| Crystal | Case | Method | Remark | Longest Al-C bond length within the adsorbate [Å] | C-H bond length within the adsorbate [Å] |
|---|---|---|---|---|---|
| Al(CH3)2 on Al/Rh-terminated RhAl(110) with 11.9 preadsorbed F atoms/nm² | cell cross-section 1.01 nm^2 | rev-vdW-DF2 | the surface itself rearranges; the layer rearranges into a lower form than its reference; an adsorbed state may be short-lived; the layer has a lower arrangement that the search missed; may include a further rebuilding of the surface | 1.95 | 1.10 |